Computed values

RbOCN (space group R3m) by r2SCAN → V/N 23 Å³ per atom